r²SCANh predicts that Cu12 Hg1 Se24 Si6 Sr5 (space group C2) has a formation energy of -0.8 eV per atom.
r²SCAN+rVV10 predicts that Bi2 Na2 O10 Ti3 (space group Pc) has a smallest energy separation to the next band among states near the valence band maximum of 0.00 eV, a minimum eigenvalue of the hole effective-mass tensor of 3.99 m0, a depth of the highest opposite-spin valence state below the valence band maximum of 0.00 eV and an energy separation between the highest and second-highest valence bands at the VBM k-point of 0.32 eV.
r2SCAN meta-GGA predicts that Sc5N4 (space group R-3m) has a magnetic moment of 0.0 μ_B/atom.
r2SCAN meta-GGA predicts that As1 Cs1 O2 Te2 Ti4 (space group P4/mmm) has a volumetric mass density of 5.48 g/cm³, an E<sub>compound</sub> − E<sub>competing</sub> phases of 46 meV/atom, a cohesive energy per atom of 4.99 eV per atom and a D(E<sub>F</sub>) of 0.47 per eV per atom.
PBE0 gives Sr16Hf7TeO32 (space group P1) a formation energy of -3.1 eV per atom.
the study of doping limits (r²SCAN+rVV10, against HSE06's band edges) predicts that As1 Br3 Cl1 S4 Sb3 (space group P1) has a Fermi-level limit for hole doping, measured upward from the top of the valence band of 0.84 eV.
r²SCAN+rVV10 predicts that Nb3 O22 S4 V1 (space group P1) has a K<sub>0</sub> of 41 GPa.
r²SCAN+rVV10 predicts that Bi39 Cd1 In39 O1 (space group Pm) has a magnetic moment of 0.0 μ_B/atom.
r2SCAN meta-GGA predicts that the (211) surface of A15 V3Pt (space group Pm-3n) has a surface energy σ of 2.8 J/m^2.
r2SCAN meta-GGA gives Ir2ZnB2 (space group I4/mmm) a magnetic moment of 0.0 μ_B/atom.
r2SCAN meta-GGA gives Ga6 H1 Zr2 (space group Fm-3m) (no spin) a volumetric mass density of 7.10 g/cm³, a cohesive energy per atom of 3.73 eV per atom and a D(E<sub>F</sub>) of 0.258 per eV per atom.
r²SCAN+U predicts that a F6 V1 Zn2(1 1 0) slab (space group P4<sub>2</sub>/mnm) has a surface energy σ of 0.6 J/m^2.
r2SCAN meta-GGA predicts that Cu3 S3 Se1 Ta1 (space group R3m) has a V/N of 21 A^3/atom.
r2SCAN meta-GGA predicts that Ba1 Ni1 P1 (space group Cmce) has a formation energy of -1.0 eV per atom.
r²SCAN+rVV10 predicts that F3 Nb2 O2 (space group C2/c) has a formation energy of -3.1 eV per atom.
r2SCAN meta-GGA predicts that the (112) surface of Pd4S (space group P-421c) has a surface energy σ of 1.2 J/m^2.